compound	system	theory	remark	Bader charge of Co (with the core hole, counting its charge) [e]	local spin moment of Co (with the core hole) [μB]	adsorbate's gain of Bader electrons with the core hole (which overstates the charge transfer)
α-cristobalite SiO2 (101) with silanol number αOH = 4.9 nm⁻² (single silanols)	Co atom (in C8H17CoN2; bonded to 2 N, and to 2 O of the surface) of the adsorbed product of the step O-H* + Co(iPr-amd)2 → O-Co(iPr-amd)* + HiPr-amd (iPr-amd = N,N'-diisopropylacetamidinato), coverage 0.61 × 10¹⁴ cm⁻²	r2SCAN on r2SCAN+rVV10 geometries	the product may have lower forms; less sure, as electrons probably drifted into a level that the hole pulls down	1.09	1.50	0.28